Computed values

compound & space group & case & theory & remark & result \\
\hline
isolated Nb atom on substrate-free 1H-WSe2 single layer with a through-thickness Se divacancy, one Se atom missing from each face at the same lateral site & - & transition-state structure for through-plane migration across the sheet & r²SCAN+rVV10 & - & energy penalty for distorting the sheet 4.30 eV \\
interstitial H in amorphous In-Ga-Zn oxide (In:Ga:Zn = 3:1:1) & - & 168-atom sample no. 6, Fermi level at the conduction band minimum, against ½H2 & HSE06 (relaxed in HSE06) & a learned potential made the glass; not checked against measurements & formation energy E^f[X^q] of the lowest-energy site, q = +1 -1.22 eV; energy of formation at the most favourable site (charge -1, only the hydride included at -1) 1.06 eV; minimum formation energy across sites in the -1 charge state (O–H configuration with two electrons trapped nearby) -0.03 eV \\
amorphous Si3N4 with 4.3×10¹⁴ cm⁻² NH2 and 4.3×10¹⁴ cm⁻² NH & - & dicarbonyl(cyclopentadienyl)(ethyl)ruthenium adsorbed on a full inhibitor layer of acetic acid (bound by AcOH + NH2* → C2H3O2* + NH3; 4.3 per nm²), A = 1.16 nm² per cell & r²SCAN+rVV10 & one patch of a glass that a learned potential made; the slab has a lower form & minimum H(molecule)–N(surface) distance 2.52 angstrom; Δz of the precursor's Ru from the undisturbed layer's top heavy atom, positive above it 1.5 angstrom; net Bader charge of the adsorbed molecule 0.01 e \\
dissociative attachment of a free electron to ClO3 (gas phase, products ClO2⁻ and O) & - & - & ωB97M-V//ωB97X-D3(BJ) & not checked against measurements & 0 K thermochemical threshold energy -0.61 eV \\
gas-phase protolysis Ti(N(CH3)2)4 + NH3 → Ti(N(CH3)2)3(NH2) + HN(CH3)2 & - & - & transition-state theory with Eckart tunneling on PBE0-D3(BJ)//ωB97X-D3(BJ) & the same calculation in ωB97M-V missed its lab check on rates & decadic logarithm of the reaction rate constant in cm³ per molecule per second at 100 °C in the high-pressure limit -20.8; decadic logarithm of the reaction rate constant in cm³ per molecule per second at 200 °C in the high-pressure limit -19.4; decadic logarithm of the reaction rate constant in cm³ per molecule per second at 300 °C in the high-pressure limit -18.5; decadic logarithm of the reaction rate constant in cm³ per molecule per second at 400 °C in the high-pressure limit -17.7 \\
tetragonal titanium phosphide (Ti3P) & P4_2/n, tetragonal & - & rev-vdW-DF2 & - & highest phonon wavenumber, LO-TO splitting not included 406 cm⁻¹; zero-point vibrational energy (ZPVE) 0.045 eV atom⁻¹; vibrational contribution to the molar entropy at 298 K, per mole of formula units 96.0 J/(mol K) \\
SiH3N(CH3)2 adsorbed on CsCl-type RuSi(110) with Ru/Si termination & - & - & rev-vdW-DF2 & - & d_max(Si-H) within the adsorbate 1.81 angstrom \\
Al/Ir-terminated IrAl(110) with adsorbed C2H6 & - & - & rev-vdW-DF2 & - & ΔZPE of adsorption 0 eV; net charge of the adsorbed species by Bader analysis -0.03 e; work function change upon adsorption at one adsorbate per 1.02 nm² -0.14 eV; highest harmonic wavenumber of the adsorbate 3004 cm⁻¹ \\
W in place of one Si atom 4.2 Å below the Si-terminated MnP-type RhSi(011) surface & - & axes b < a < c & BEEF-vdW on rescaled rev-vdW-DF2 geometries & the same calculation in rev-vdW-DF2 missed its lab check on pure metals; a whole plane shifted sideways, so it may depend on the slab's size & ΔE_sub (W from W(s), Si to Si(s)) 3.48 eV \\
gas-phase reaction InCl2(NEt2) → InHCl2 + EtN=CHMe & - & - & ωB97M-V//PBE0-D3(BJ) & not checked against measurements & ΔH‡_298K for a single step 140.4 kJ mol⁻¹; single-step Gibbs free energy barrier at 298 K and 1 bar 145 kJ mol⁻¹; single-step Gibbs free energy barrier at 500 K and 1 bar 147 kJ mol⁻¹; single-step Gibbs free energy barrier at 700 K and 1 bar 148 kJ mol⁻¹ \\
BI⁺ formation from gas-phase BOI (e⁻ + BOI → BI⁺ + O + 2e⁻) & - & - & B2GP-PLYP-D3(BJ)//ωB97X-D3(BJ) & not checked against measurements & 0 K thermochemical threshold energy 17.63 eV \\
the gas-phase reaction AsF3 + NH3 → AsF2(NH2) + HF & - & - & r²SCAN-D4//PBE0-D3(BJ) & not checked against measurements; the saddle lies below the separated products; the barrier from the reactants' complex may be much higher & apparent enthalpy barrier of the single step at 298 K, relative to infinitely separated reactants 43.6 kJ mol⁻¹ \\
monoclinic hafnium dioxide & P2_1/c, monoclinic & Lu-for-Hf substitution (Lu_Hf), lowest-energy configuration for each charge state & r²SCAN & not checked against measurements & lowest eigenvalue of the elastic dipole tensor in charge state -1, with the Fermi level at the VBM (positive for lattice expansion) 4.6 eV; middle of the three eigenvalues of the elastic dipole P, charge state q = -1, Fermi level pinned at the VBM, P > 0 for expansion 6.0 eV; most positive principal value of the elastic dipole tensor for charge state -1, Fermi level pinned at the VBM (positive for an expansive defect) 10.0 eV \\
NH2 adsorbed on bare β-Mo2N(001) & - & coverage 0.69 per nm², intact & r²SCAN+rVV10 & the surface is metastable, as it has a lower form & slab deformation energy 0.34 eV; deformation energy of the adsorbate 0.03 eV; adsorbate-slab interaction energy, excluding deformation energies -3.86 eV; Ec^nl contribution to E_ads -0.17 eV; ΔZPE of adsorption 0.20 eV; highest harmonic vibrational frequency of the adsorbate 3541 cm⁻¹ \\
(101)-oriented α-cristobalite SiO2 with surface concentrations of 2.4 × 10¹⁴ OSi(CH3)3/cm² and 2.4 × 10¹⁴ OH/cm² & - & C atom (in C5H8O2; bonded to H and 2 C) of reacted acetylacetone (enol) (turned into C6H11O2 (with CH3 from the slab, on Si)), surface coverage 0.61 nm⁻² & HSE06 ΔSCF on r²SCAN+rVV10 geometries & its lab check passed, but had no case like this; one of several forms of this termination; other products may be lower & C 1s BE (vs. E_vac of the adsorbate-free surface, one-point calibration to experiment) 288.43 eV \\
isolated neutral As–Ta atom pair & - & lowest state found, positive when the dipole vector (− to +) points toward Ta & scalar-relativistic r²SCAN & - & electric dipole moment μ(r = 1.4 Å) 0.09 D; electric dipole moment μ(r = 1.5 Å) 0.78 D; electric dipole moment μ(r = 1.6 Å) 1.55 D; electric dipole moment μ(r = 1.8 Å) 2.76 D; electric dipole moment μ(r = 2 Å) 3.53 D; electric dipole moment μ(r = 2.2 Å) 4.22 D \\
CsCl-type ruthenium monoaluminide & - & Ga-for-Ru substitution (Ga_Ru) & r²SCAN & not checked against measurements & principal value of the isotropic elastic dipole tensor, P (positive = expansive) 3.8 eV \\
Hf-doped InGaZnO4 (R3m, 25% of Zn sites substituted, 3.1×10²¹ cm⁻³) & - & crystalline, Ga and Zn in distinct layers, ordered neutral dopants, lattice constants fixed at pristine r2SCAN values, SOC neglected & TASK on r²SCAN geometries & not checked against measurements & CBM energy of the doped crystal relative to the pristine CBM, after alignment at the host cores -0.329 eV; remaining spectral weight at the bottom of the conduction band 98 %; Hf-projected weight of the conduction-band edge 2.0 % \\
ZnBr + H → Zn + HBr (all species adsorbed on Mo(110)) & - & - & optB88-vdW//rev-vdW-DF2 & this method puts whole depositions too far uphill & reaction energy at infinite separation of the adsorbed species 1.98 eV \\
orthorhombic BaSi (barium monosilicide) & Cmcm, orthorhombic & r2SCAN-relaxed structure, c < a < b & LAK & - & ballistic conductance per unit area across the (001) plane 0.109 ×10¹⁵ S/m²; ballistic conductance per unit area across the (100) plane 0.0571 ×10¹⁵ S/m²; ballistic conductance per unit area across the (010) plane 0.0473 ×10¹⁵ S/m²; ballistic conductance per unit area across the (110) plane 0.0606 ×10¹⁵ S/m²; ballistic conductance per unit area across the (101) plane 0.0931 ×10¹⁵ S/m²; ballistic conductance per unit area across the (011) plane 0.105 ×10¹⁵ S/m² \\
isolated neutral Ti–Hg atom pair & - & most stable electronic state found & scalar-relativistic r²SCAN & - & highest occupied orbital eigenvalue εH at 0.7 Å -3.98 eV; highest occupied orbital eigenvalue εH at 0.8 Å -3.32 eV; highest occupied orbital eigenvalue εH at 0.9 Å -2.93 eV; highest occupied orbital eigenvalue εH at 1 Å -3.03 eV; highest occupied orbital eigenvalue εH at 1.1 Å -3.32 eV; highest occupied orbital eigenvalue εH at 1.2 Å -3.58 eV \\
gas-phase dissociative electron attachment e⁻ + C5F12 → n-C3F7⁻ + C2F5 & - & parent molecule: perfluoropentane & ωB97M-V//ωB97X-D3(BJ) & not checked against measurements & 0 K thermochemical threshold energy 1.67 eV \\
aqueous equilibrium [Fe(CN)4(H2O)2]²⁻ + CN⁻ ⇌ [Fe(CN)5(H2O)]³⁻ + H2O & - & ligand, in any protonation state: cyanide & r²SCAN-D4/SMD//B3LYP-D4 with no outer waters & the same calculation in ωB97M-V/SMD missed its lab check; the method's mean absolute error on like measurements is 8.8 log units; a species may have a lower form & decadic logarithm of the complexation constant at 25 °C 13.4 \\
t-phase ZrO2 (space group P42/nmc) with 9.38 cation% Si & - & fully relaxed, single Zr29Si3O64 SQS & r²SCAN+rVV10 & this method missed its lab check; the tetragonal cell is distorted, and is tetragonal only on average; the cell is held, and may deform if free & mean static dielectric constant at fixed strain 37.8; smallest principal component of the clamped static dielectric tensor 19.0; ε2^S (static, ε1^S ≤ ε2^S ≤ ε3^S, principal values) 39.0; largest eigenvalue of the static dielectric tensor at fixed strain 55.4 \\